scalar-relativistic LDA gives the tungsten–lead neutral-atom pair in isolation (most stable electronic state found within the spin-unrestricted approach) (remark: unlike r2SCAN's) a net unpaired electron count at an internuclear distance of 1.2 Å of 0.00 and a net unpaired electron count at an internuclear distance of 2.2 Å of 2. scalar-relativistic CCSD(T) predicts that the gallium–rhenium neutral-atom pair in isolation (most stable electronic state found within the spin-unrestricted approach) (remark: unlike r2SCAN's) has a net unpaired electron count at an internuclear distance of 1.2 Å of 0.00. scalar-relativistic ωB97M-V predicts that the aluminum–molybdenum neutral-atom pair in isolation (most stable electronic state found within the spin-unrestricted approach) (remark: unlike r2SCAN's) has a net unpaired electron count at an internuclear distance of 1.2 Å of 1 and a net unpaired electron count at an internuclear distance of 2 Å of 3. scalar-relativistic r2SCAN gives an isolated pair of neutral H and Mg atoms (lowest electronic state found, spin-unrestricted) a net unpaired electron count at an internuclear distance of 0.25 Å of 1, a net unpaired electron count at an internuclear distance of 0.3 Å of 1, a net unpaired electron count at an internuclear distance of 0.35 Å of 1, a net unpaired electron count at an internuclear distance of 0.4 Å of 1, a net unpaired electron count at an internuclear distance of 0.45 Å of 1 and a net unpaired electron count at an internuclear distance of 0.5 Å of 1.